## (101) face of α-cristobalite (SiO$_2$) bearing 4.9 OCH$_3$ groups per square nanometer, reaction aniline → NHPh* + H* (by N-H scission, opening one of the surface's Si-O bonds), 1.63 nm² supercell, gas pressure 10 Pa
transition-state theory on HSE06-D3(BJ)//r2SCAN+rVV10 results
remark: r2SCAN+rVV10 missed its lab check on sticking probabilities; the product can fall back, so it assumes a further step that takes 1 s; with estimated vibrations
log10 of the net rate per site in s⁻¹, ignoring competing reactions (150 °C): -25.4
log10 of the net rate per site in s⁻¹, ignoring competing reactions (250 °C): -23.5
log10 of the net rate per site in s⁻¹, ignoring competing reactions (350 °C): -22.2
log10 of the net rate per site in s⁻¹, ignoring competing reactions (450 °C): -21.2

## a-InGaZnO (In:Ga:Zn = 1:2:1), In atom (bonded to 5 O; 2.49 Å from the defect) at interstitial H (charge +1; as a hydroxyl; nearest metals In at 2.5 Å, Ga at 2.5 Å, In at 2.6 Å, Ga at 3.0 Å and Ga at 3.0 Å)
LAK on r2SCAN geometries results
remark: such values missed their lab check, which had only other elements; a learned potential made the glass; includes a lasting rearrangement of the glass
quadrupole coupling C_Q of ¹¹⁵In: -212 MHz

## Al$_{0.83}$Sc$_{0.17}$N in the wurtzite structure with 2.08% of its cations and 2.08% of its nitrogen atoms removed to form compensating vacancies, stress-free, one Al$_{39}$Sc$_8$N$_{47}$ SQS, homogeneous ferroelectric reversal along the path through the layered-hexagonal nonpolar reference
r²SCAN results
remark: not checked against measurements
switching barrier: 126.5 meV per formula unit
energy of the reversed state relative to the start, with the dopants left in place: 2.5 meV per formula unit

## 4H-SiC in P6$_3$mc, C-on-Si antisite adjacent to Mg on the Si site, 4H polytype, charge 0, C1 but nearly Cs symmetry, local vibrational mode: the highest of 4, mainly a stretch of C-C
r²SCAN results
remark: the ground state's spin is unsure
harmonic wavenumber: 1228 cm-1
harmonic wavenumber (¹³C in place of ¹²C at the defect's C): 1203 cm-1
harmonic wavenumber (¹³C in place of ¹²C at a C 1.42 Å from the defect's C): 1208 cm-1